compound; space group; system; theory; remark; result
wurtzite GaN; P6_3mc; Va_Ga–Ge_Ga, spin state with total moment 1 μB for defect charge -1 and 0 μB for defect charge -2; DD-r2SCAN; such values missed their lab check; "emission width at 0 K (electron capture at charge -1) 0.44 eV; emission width at 0 K (hole capture at charge -2) 0.39 eV"
AlN(10-10), with one OH on each top Al and one H on each top N; -; "etch step *Al + *NH2 + HBr(g) → *Al-Br + NH3(g) (HBr turning NH2 into NH3; once the site has reacted with 1 HBr), 0.93 nm² cell"; HSE06-D3(BJ)//r2SCAN+rVV10; "not checked against measurements; other bonds change too; the surface is metastable, as it has a lower form"; reaction energy (from the separated reactants to the separated products, at the best site found) 0.14 eV
C; Fd-3m; O_C–Ge_C, charge -1, spin 1/2, about C1 symmetry, nucleus: C with 4 C at 1.53 to 1.55 Å, 2.32 Å from the atom with the most spin; r2SCAN on HSE06 geometries; in a test radical the isotropic part was over 25% off the all-electron value; "isotropic ¹³C hyperfine coupling a 25.6 MHz; axial ¹³C hyperfine coupling b (A∥ = a + 2b) 2.22 MHz"
HfN; Fm-3m; Ga diffusion by exchange with a vacancy, at a N lattice site with a paired N vacancy, rich limits bounded by the pure elements or by spontaneously forming vacancies, no competing compounds included; RPBE on r2SCAN geometries; "the same calculation in r2SCAN missed its lab check; diffusion in real samples may be far faster"; "activation energy of diffusion with equilibrium vacancies (Hf-rich) 3.05 eV; activation energy of diffusion with equilibrium vacancies (N-rich) 3.82 eV"
orthorhombic Sb2Se3; Pnma; Ar_i center; DD-RSH-CAM; "the guest may have taken a host atom's site; this charge state isn't settled"; distance from the Ar atom to its nearest neighbour, Se (charge +2) 3.22 Å
hydroxylated (0001) surface of hexagonal La2O3 with 10.0 OH groups per square nanometer; -; "band of the bend of OH bonded to three La (mixed with the antisymmetric La-O stretch of O bonded to Hf and three La; skeletal bend at La bonded to eight O; the 4th highest in wavenumber of 4 such; one mode per cell) at the reacting site before the step O-H* + O-HfCl3* → (O)2HfCl2* + HCl (earlier: HfCl4 binds at O-H and loses Cl as HCl), in-plane cell area of 1.2 nm²"; r2SCAN+rVV10; "such values missed their lab check in r2SCAN+rVV10; one of several forms of this termination; less sure, as it couples to atoms that were held"; harmonic wavenumber 423 cm-1
beta-Ga2O3; C2/m; Ta on Ga's site, charge +1, spin 1/2, on the Ga site with 6 O at a mean 2.00 Å, about Cs symmetry, nucleus: Ta with 6 O at 1.97 to 2.14 Å, part of the defect and with the most spin; r2SCAN on HSE06 geometries; "transition-metal guests' couplings missed their lab check; sensitive to the k-mesh; rough, as it's sensitive to the k-mesh; the orbital term is left out, and may be large; the isotropic part lacks core polarization; in a test radical the isotropic part was over 25% off the all-electron value"; axial ¹⁸¹Ta hyperfine coupling b (A∥ = a + 2b) -58.9 MHz
amorphous form of In2O3; -; "In atom (bonded to 6 O; 2.82 Å from the defect) at interstitial H (charge +1; as a hydroxyl; nearest metals In at 2.6 Å, In at 2.7 Å, In at 2.8 Å, In at 2.9 Å and In at 2.9 Å)"; HSE06 on r2SCAN geometries; "such values missed their lab check, which had only other elements; a learned potential made the glass"; quadrupole coupling C_Q of ¹¹⁵In 198 MHz
H_i near the SiO2/Si0.5Ge0.5(001) interface, Si0.5Ge0.5 coherently strained to Si; -; 0.4 Å inside a-SiO2 from interface 2, Si coordination number 1 (q = +1) and 1 (q = -1); TASK; "one site in one model; shallow levels aren't counted; includes a wider rearrangement of the stack; its rebonding leaves an atom further out short of a bond; its depth differs with its charge"; "stable charge with the Fermi level at the VBM of Si0.5Ge0.5 1 e; stable charge with the Fermi level at the CBM of Si0.5Ge0.5 -1 e"
FeSi2; P4/mmm; Si randomly substituted for Fe, defect site fraction 6.2/100 overall, 19% on Fe sites, FM initial guess, static ions, mean over x, y and z; LDA + Kubo-Greenwood on PBEsol geometries; "the true value may be far higher, owing to localization; the host has few or slow carriers, so it may be off severalfold; a cell changed shape, which a film might not allow"; "residual resistivity of one spin channel alone (spin parallel to the starting moments) 520 μΩ cm; residual resistivity of one spin channel alone (spin antiparallel to the starting moments) 560 μΩ cm"
zinc-blende SiGe; -; Co_Si center, an ordered alloy, charge 0, spin 1/2, about C3v symmetry, nucleus: Si with 4 Ge at 2.39 to 2.41 Å, 3.97 Å from the atom with the most spin, mean of 3 alike; PBEsol on HSE06 geometries; "another electronic state than HSE06's; may be spin-contaminated; the isotropic part lacks core polarization"; "isotropic ²⁹Si hyperfine coupling a -22.4 MHz; axial ²⁹Si hyperfine coupling b (A∥ = a + 2b) -3.38 MHz"
H2 on Ru(10-15) precovered with C7H11 (2,4-dimethylpentadienyl) at 1.8 per nm²; -; 1.69 nm² cell, dmpd: 2,4-dimethylpentadienyl; rev-vdW-DF2; "an adsorbed state may be short-lived; it may split as it lands"; "net Bader charge on the adsorbate -0.13 e; work function change on adsorption -0.03 eV; highest harmonic wavenumber of the adsorbate 2042 cm-1"
rearranged form of amorphous Al2O3 with OH, then modified (OH replaced by F: 3.6 per nm²); -; recoil ejection of AlF from the surface, kick along the outward normal to the group AlF as a whole with ligands that it shared with its neighbours, which has 4 Al-O and 1 F-Al bonds to the surface and whose Al lies 2.39 Å below the highest atom, 1.11 nm² cell at 0 K; DFT-r2SCAN; a learned potential made the glass; "mean length of its Al-O bonds to the surface (before the kick) 1.83 Å; length of its F-Al bond to the surface (before the kick) 1.77 Å; Al-F bond length within the group (before the kick) 1.93 Å; total Bader charge of the group (before the kick) 1.62 e; Bader charge of the kicked Al (before the kick) 2.50 e; mean Bader charge of the Al bonded to it (before the kick) 2.51 e"
Fe atom at an interstitial site inside a suspended 1T-PtSe2 monolayer; -; -; DFT-HSE06; "a hybrid suits the metal reservoir poorly; not checked against measurements"; formation energy when neutral (from bcc Fe) 1.27 eV
a-In–Ga–Zn–O with cation ratio In:Ga:Zn = 2:3:1; -; O atom (bonded to 2 In and 1 Ga at 1.84 to 2.20 Å), sample 5, generated by quenching, no defect introduced; r2SCAN with semicore states; "such values missed their lab check; a learned potential made the glass"; quadrupole coupling C_Q of ¹⁷O 5.16 MHz
reaction Ni(CH2CHCH2)(Cp)* → Ni(CH2CHCH)(Cp)* + H* on Al/Ni-terminated NiAl(110) precovered with 22.4 Ni per nm²; -; in-plane cell area 0.94 nm²; optB88-vdW//rev-vdW-DF2; "the same calculation in rev-vdW-DF2 missed its lab check on clean surfaces' barriers; the surface itself rearranges; the program warned about an electronic state; an adsorbate's ring lies on the surface, and has nearly left its metal; an adsorbed state may be short-lived; the layer rearranges into a higher form than its reference, and a lower one may exist; only an estimate, as no saddle converged"; activation barrier from the adsorbed reactant 0.69 eV